Calculated properties

Calculations on tetragonal CuTlF3 (space group I4/mcm) with r²SCAN yield an energy of formation of -1.91 eV/atom. Calculations on tetragonal CuCsO2 (space group I41/amd) with GGA-PBE yield a net moment of 0.00 μB/atom. With HSE, we obtain for trigonal ordered Ba0.5Ca0.5PO3 (space group P312) a computed least direct gap of 6.94 eV. Calculations on trigonal BiRh3Mg2 (space group P-3m1) with r²SCAN yield an energy of formation of -0.43 eV/atom. Calculations on rhombohedral Rh3Ce2Si (space group R-3m) with r²SCAN yield an energy of formation of -0.97 eV/atom. With r2SCAN+rVV10, we obtain for NbI5 (space group I4) a net moment of 0.00 μB/atom. With GGA-PBE, we obtain for Zr5Sb3 (space group P63/mcm) a volume of 22.6 Å³/atom. Calculations on RbScF4 (space group P4/mmm) with r2SCAN+rVV10 yield a computed least direct gap of 6.53 eV. Calculations on tetragonal InPd2Zr2 (space group P4/mbm) with r²SCAN yield a density of 8.76 g/cm³, an energy above competing phases of 9 meV/atom, a cohesive energy of 5.11 eV/atom and a states at Fermi level of 0.54 per eV per atom. With rev-vdW-DF2, we obtain for PtGeI6 (space group R3) a net moment of 0.00 μB/atom. With r2SCAN+rVV10, we obtain for Cs4Ge3Br12 (space group R-3m) a volume of 33.7 Å³/atom. Calculations on triclinic Ni5Fe3Si6B2 (space group P1) with r²SCAN yield a density of 6.66 g/cm³, an energy above competing phases of 131 meV/atom, a cohesive energy of 5.12 eV/atom and a states at Fermi level of 0.12 per eV per atom. With PBE0, we obtain for monoclinic LiPO2F2 (LiDFP) (space group Cc) an energy of formation of -2.63 eV/atom. With r²SCAN, we obtain for SrAl2NF5 (space group Immm) a density of 3.67 g/cm³ and a cohesive energy of 5.09 eV/atom. Calculations on cubic GaMoRu2 (space group Fm-3m) with GGA-PBE yield an energy of formation of -0.12 eV/atom. Calculations on monoclinic BaS2O7 (barium pyrosulfate) (space group P2/c) with r²SCAN yield a volume of 16.2 Å³/atom.